* Si3Ge (P-4m2) with a substitutional Ga concentration of 3.8×10²⁰/cm³ (1.04% of Si lattice sites), ordered alloy, periodic array of neutral dopants, site beside 2 Si and 2 Ge, at the undoped r2SCAN lattice, site symmetry mm2: r2SCAN meta-GGA (remark: not checked against measurements; another form is close in energy, and other methods may prefer it) stress-free strain along c 0.061 %, strain normal to the c axis if the cell were allowed to relax 0.022 %, Δa/a per unit doping concentration 0.93 Å³, calculated strain-induced band-gap shift (dopant lattice strain only) 0.000 eV